MACE-MPA-0 (machine-learned potential) predicts that Zr<sub>4</sub>Ba<sub>2</sub>CaSrO<sub>12</sub> (I4/mmm) (remark: doubtful: the cell and its end members may not have kept one structure) has a SrBaZr<sub>2</sub>O<sub>6</sub>–CaBaZr<sub>2</sub>O<sub>6</sub> mixing energy (P4/mmm endmembers as reference) of 0.252 meV atom⁻¹.